{"formula": "dissociative electron attachment to gas-phase C2H5F producing CH2F⁻ and CH3", "case": "parent molecule: fluoroethane", "xc": "ωB97M-V//ωB97X-D3(BJ)", "remark": "not checked against measurements", "0 K thermochemical limit for the reaction [eV]": 3.72}
{"formula": "AlCl3 adsorbed on hydroxylated monoclinic HfO2(-111), with 2.3 terminal OH and 2.3 bridging OH per nm²", "case": "coverage 0.76 per nm², intact", "xc": "rev-vdW-DF2//r2SCAN+rVV10", "remark": "not checked against measurements; counts from the monomer, though the vapour can be largely dimers", "binding energy to the surface (negative if bound) [eV]": -2.95}
{"formula": "gaseous SnH3Ph⁻", "case": "doublet, anion of: trihydrido(phenyl)tin", "xc": "ωB97X-D3(BJ)", "remark": "the ion is at best metastable", "Hirshfeld charge q(Sn) [e]": -0.03, "lowest Hirshfeld charge on a terminal H atom bonded to the central Sn [e]": -0.18, "maximum Hirshfeld charge among terminal H ligands on the Sn center [e]": -0.16, "Hirshfeld charge on the phenyl ligand [e]": -0.44, "Hirshfeld spin population ρ_spin(Sn)": 0.54, "minimum Hirshfeld N_α − N_β for one terminal H on the central Sn": 0.00}
{"formula": "O vacancy close to the interface between SiO2 and the underlying Si3N4", "case": "1.4 Å into the amorphous SiO2 from interface 2, at a site bonded to 2 Si", "xc": "HSE06", "remark": "one site in one model; a metastable level; the defect moves or rebonds away from this site; this method missed its lab check; includes rebonding", "unrelaxed trap level (+1 → 0, initial-state geometry) above the valence band top of amorphous Si3N4 [eV]": 3.71, "reorganisation energy released in charge state 0 after vertical charge transition from +1 [eV]": 3.62, "configuration coordinate displacement ΔQ for the +1/0 transition [amu^½ Å]": 13.8}
{"formula": "beta-Ga2O3 (C2/m) containing 3.2×10²¹ germanium atoms per cubic centimeter in place of 8.33% of its gallium atoms", "case": "periodic array of neutral dopants, site beside 4 O, at the undoped r2SCAN lattice, site symmetry m, no spin-orbit coupling", "xc": "LAK on r2SCAN geometries", "remark": "not checked against measurements; another form is close in energy, and other methods may prefer it", "VBM energy of the doped crystal relative to the pristine VBM, after alignment at the host cores [eV]": -0.097, "unfolded weight at the valence band edge E_v [%]": 95, "Ge contribution to the valence band maximum [%]": 0.1, "E_C(doped) − E_C(undoped) with the host cores aligned [eV]": -0.380, "remaining spectral weight at the bottom of the conduction band [%]": 94, "Ge character of the CBM [%]": 11}
{"formula": "gaseous GaMe(NH2)", "case": "name: amido(methyl)gallium", "xc": "PBE0-D3(BJ)//ωB97X-D3(BJ)", "remark": "not checked against measurements", "IE_v [eV]": 7.50, "AIE [eV]": 6.27, "vertical electron affinity (VEA) [eV]": 0.67, "electron affinity (adiabatic) [eV]": 1.07, "E(neutral) − E(anion) at the anion's equilibrium geometry [eV]": 1.36}
{"formula": "amorphous phase of ZrO2", "case": "reaction Zr-O + H2O → Zr-OH + H-O of one molecule with one Zr-O bond, at one 2.05 Å bond picked as typical, with the attacked Zr bonded to 6 O, and the leaving O to 3 Zr at angles of 99° and 125° to the bond", "xc": "r2SCAN on r2SCAN+rVV10 geometries", "remark": "barely checked against measurements; a learned potential made the glass; other bonds change too; probably about 0.2 eV too low, to judge by coupled cluster on molecules; the search is unsure in glasses with a metal; includes the molecule's move from another atom, where it may react more easily; the attacked bond doesn't fully break", "reaction barrier measured from the molecule's most stable state beside the bond [eV]": 0.89}
{"formula": "gas-phase dissociative ionization e⁻ + tBuSH → CH3C(CH2)(CH3)SH + H⁺ + 2 e⁻", "case": "parent molecule: tert-butanethiol", "xc": "B2GP-PLYP-D3(BJ)//ωB97X-D3(BJ)", "remark": "not checked against measurements", "0 K thermochemical limit for the reaction [eV]": 17.76}